compound & case & method & net charge of the adsorbed species by Bader analysis [e] & ΔWF on adsorption, 1.35 nm² per adsorbate [eV] & harmonic ν_max of the adsorbate [1/cm] \\
\hline
RuO(dmpd) adsorbed on Ru(10-15) & dmpd: 2,4-dimethylpentadienyl & rev-vdW-DF2 & -0.89 & -0.50 & 3121 \\